[r2SCAN-D4/SMD//B3LYP-D4 with no outer waters] aqueous conversion of [Ca(C3H3O4)(H2O)6]⁺ (dodecahedral, singlet, ligand bound by 2 carboxyl O, protonated at carboxyl O) to [Ca(C3H3O4)(H2O)7]⁺ (dodecahedral, singlet, ligand bound by 1 carboxyl O, protonated at carboxyl O), balanced by liquid water; ligand, in any protonation state: malonate (remark: not checked against measurements): ΔG⦵ at 25 °C = 28.4 kJ/mol
[ωB97M-V/SMD//B3LYP-D4 with 12 explicit outer waters and a learned potential's vibrations] aqueous conversion of [Si(C3H2O4)2(OH)2]²⁻ (octahedral, singlet, ligand bound by 4 carboxyl O) to [Si(C3H2O4)2(OH)2]²⁻ (trigonal bipyramidal, singlet, ligand bound by 3 carboxyl O), ligand, in any protonation state: malonate (remark: not checked against measurements; unsure by about 10 kJ/mol): ΔG⦵ at 25 °C = 15.0 kJ/mol